1. Al(CH3CH(CH2)CH3)2(acac) adsorbed on Al-terminated RuAl(100), acac: acetylacetonate: rev-vdW-DF2 shortest C-Al distance (adsorbate C, surface Al) 2.21 Å, shortest O-Al distance (adsorbate O, surface Al) 1.92 Å, longest Al–C bond in the adsorbed species 2.00 Å, largest C-C bond length inside the adsorbate 1.54 Å, longest Al–O bond in the adsorbed species 1.89 Å, longest C–O bond in the adsorbed species 1.48 Å
2. cyclo[CH2CH2CH2CH2CH] adsorbed on Al-terminated Al3Ta(110): rev-vdW-DF2 shortest C-Al distance (adsorbate C, surface Al) 2.04 Å, largest C-C bond length inside the adsorbate 1.55 Å
3. CH2 adsorbed on RhAl(110) exposing both Al and Rh atoms: rev-vdW-DF2 shortest C-Al distance (adsorbate C, surface Al) 2.13 Å, shortest C-Rh distance (adsorbate C, surface Rh) 2.16 Å, longest C–H bond in the adsorbed species 1.12 Å
4. CH3CC on the Al-terminated (001) surface of θ-phase CuAl2: rev-vdW-DF2 (remark: the surface itself rearranges) shortest C-Al distance (adsorbate C, surface Al) 2.00 Å, largest C-C bond length inside the adsorbate 1.51 Å, C–H bond distance in the adsorbate 1.10 Å
5. CHNH adsorbed on Al3Sc(111) exposing both Al and Sc atoms: rev-vdW-DF2 shortest C-Al distance (adsorbate C, surface Al) 1.98 Å, shortest C-Sc distance (adsorbate C, surface Sc) 2.39 Å, shortest N-Al distance (adsorbate N, surface Al) 1.94 Å, shortest N-Sc distance (adsorbate N, surface Sc) 2.32 Å, C–H bond distance in the adsorbate 1.10 Å, C–N bond distance in the adsorbate 1.38 Å
6. CHCCCHCHC adsorbed on IrAl(110) exposing both Al and Ir atoms: rev-vdW-DF2 shortest C-Al distance (adsorbate C, surface Al) 2.06 Å, shortest C-Ir distance (adsorbate C, surface Ir) 2.06 Å, largest C-C bond length inside the adsorbate 1.41 Å, longest C–H bond in the adsorbed species 1.10 Å
7. CH2NH* on Al-terminated Al3Ti(110): rev-vdW-DF2 shortest C-Al distance (adsorbate C, surface Al) 1.99 Å, shortest N-Al distance (adsorbate N, surface Al) 1.88 Å, shortest N-Ti distance (adsorbate N, surface Ti) 2.29 Å, longest C–H bond in the adsorbed species 1.11 Å, C–N bond distance in the adsorbate 1.49 Å, N–H bond distance in the adsorbate 1.03 Å
8. CH3CCCCH3 adsorbed on NiAl(110) exposing both Al and Ni atoms: rev-vdW-DF2 shortest C-Al distance (adsorbate C, surface Al) 2.02 Å, shortest C-Ni distance (adsorbate C, surface Ni) 2.04 Å, largest C-C bond length inside the adsorbate 1.51 Å
9. SiC adsorbed on Al-terminated γ-TiAl(110): rev-vdW-DF2 shortest C-Al distance (adsorbate C, surface Al) 2.06 Å, shortest C-Ti distance (adsorbate C, surface Ti) 2.08 Å, shortest Si-Al distance (adsorbate Si, surface Al) 2.54 Å, shortest Si-Ti distance (adsorbate Si, surface Ti) 2.66 Å, C–Si bond distance in the adsorbate 1.93 Å
10. GaEt3 adsorbed on bare α-Al2O3(0001), non-dissociative adsorption, θ = 0.73 nm⁻²: r2SCAN+rVV10 (remark: at best metastable, as a reacted form is lower in r2SCAN+rVV10) shortest adsorbate–surface C–Al distance 2.07 Å, shortest adsorbate–surface Ga–O distance 2.02 Å, largest change in gallium-carbon bond length on adsorption 0.322 Å, largest change in carbon-hydrogen bond length on adsorption 0.017 Å, largest C-C bond length change upon adsorption 0.010 Å
11. CO adsorbed on the clean Al(111) surface, non-dissociative adsorption, θ = 0.91 nm⁻²: rev-vdW-DF2 shortest adsorbate–surface C–Al distance 2.02 Å